First-principles data

calcium protactinium nickel phosphide CaPaNi2P2 [P-3m1] | r2SCAN | formation energy -1.16 eV per atom
potassium tantalum niobium oxide K2TaNbO6 [R3m] | HSE06 | formation energy -2.66 eV per atom
Cu2Ga2Te3S [C2] | r2SCAN | formation energy -0.41 eV per atom
yttrium nickel boride YNi4B [P6/mmm] | r2SCAN+rVV10 | formation energy -0.46 eV per atom
hafnium copper silicide HfCu2Si2 [I4/mmm] | r2SCAN | formation energy -0.40 eV per atom
lutetium iron silicide LuFe2Si2 [I4/mmm] | PBEsol | formation energy -0.72 eV per atom
cesium palladium bromide Cs2PdBr6 [P-3m1] | rev-vdW-DF2 | formation energy -1.02 eV per atom
Zn8Ga [R-3m] | r2SCAN | formation energy 0.03 eV per atom